Calculated properties

| Compound | Case | Functional | Remark | Average net cation charge from Bader analysis in cation layer 1, counted from the termination with the higher vacuum level [e] | Average net cation charge from Bader analysis in cation layer 2, counted from the termination with the higher vacuum level [e] | Average net cation charge from Bader analysis in cation layer 3, counted from the termination with the higher vacuum level [e] | Average net cation charge from Bader analysis in cation layer 4, counted from the termination with the higher vacuum level [e] | Average net cation charge from Bader analysis in cation layer 5, counted from the termination with the higher vacuum level [e] |
|---|---|---|---|---|---|---|---|---|
| m-Hf₀.₅Zr₀.₅O₂ (111) slab in vacuum (P21/c, 5 cation layers) | interleaved Hf and Zr planes, both faces modified with 4 NH-for-O replacement(s) each per 49 Å² cell | r2SCAN+rVV10 | not checked against measurements; sensitive to the arrangement of H | 2.54 | 2.65 | 2.66 | 2.66 | 2.54 |